{"compound": "Er2NiGa3", "space_group": "Cm, no. 8", "method": "DFT-r2SCAN", "density [g/cm³]": 9.04, "energy above competing phases [meV/atom]": 25, "states at Fermi level [per eV per atom]": 0.39}
{"compound": "Li2TiZn3", "space_group": "P4/mmm, no. 123", "method": "DFT-PBE", "density [g/cm³]": 4.76, "energy above competing phases [meV/atom]": 42, "cohesive energy [eV/atom]": 2.14, "states at Fermi level [per eV per atom]": 0.55}
{"compound": "La3Th5P8", "space_group": "R-3m, no. 166", "method": "DFT-r2SCAN", "density [g/cm³]": 7.25, "energy above competing phases [meV/atom]": 4, "cohesive energy [eV/atom]": 6.07, "states at Fermi level [per eV per atom]": 0.36}
{"compound": "Be3WN4", "space_group": "Pmn2_1, no. 31", "method": "DFT-r2SCAN", "density [g/cm³]": 6.23, "cohesive energy [eV/atom]": 5.79}
{"compound": "Li4BaSn4Te7", "space_group": "P-3m1, no. 164", "method": "DFT-r2SCAN", "density [g/cm³]": 5.22, "energy above competing phases [meV/atom]": 42, "cohesive energy [eV/atom]": 3.13}
{"compound": "Li2MgI4", "space_group": "Pmn2_1, no. 31", "method": "r2SCAN+rVV10", "density [g/cm³]": 3.64, "cohesive energy [eV/atom]": 2.82}
{"compound": "CsHgSb", "space_group": "P6_3/mmc, no. 194", "method": "r2SCAN+rVV10", "density [g/cm³]": 6.40, "energy above competing phases [meV/atom]": -56, "cohesive energy [eV/atom]": 1.92, "states at Fermi level [per eV per atom]": 0.031}
{"compound": "Mg2GaSbO6", "space_group": "R3", "method": "DFT-r2SCAN", "density [g/cm³]": 5.38, "energy above competing phases [meV/atom]": 26, "cohesive energy [eV/atom]": 4.87}